Calculated properties

Calculations on Ag2Ca2Si (Immm, orthorhombic) with r²SCAN yield a mean Bader basin volume (Ca) of 15.0 Å³, a mean Bader basin volume (Ag) of 26.5 Å³ and a mean Bader basin volume (Si) of 30.2 Å³.